Simulation summary

[DFT (PBEsol)] InPdNiCoSb [Pmm2], 1/1 superlattice: mean distance from Pd to its 11 nearest neighbours = 2.771 Å